{"compound": "Zr4Fe2IrRh", "space_group": "P4/mmm", "method": "DFT (r2SCAN)", "magnetic moment per atom [μ_B/atom]": 0.27}